Calculated properties

V_O with added Se near the a-SiO2/a-InGaZnO4 interface, 1.3 Å into the amorphous InGaZnO4 from interface 1
functional: DFT-r2SCAN
remark: one site in one model; a lower structure may be missing; includes a wider rearrangement of the stack; an unsure charge correction; not checked against measurements
binding energy (positive if bound) relative to a free Se atom (Fermi level at the VBM of amorphous InGaZnO4): 3.79 eV
binding energy (positive if bound) relative to a free Se atom (Fermi level at mid-gap of amorphous InGaZnO4): 2.28 eV

V_O with added Se near the a-Al2O3/a-InGaZnO4 interface, 0.2 Å into the amorphous InGaZnO4 from interface 1
functional: DFT-r2SCAN
remark: one site in one model; a lower structure may be missing; the passivant doesn't stay bonded at the defect; includes a wider rearrangement of the stack; its depth differs with its charge; not checked against measurements
binding energy (positive if bound) relative to a free Se atom (Fermi level at mid-gap of amorphous InGaZnO4): 2.88 eV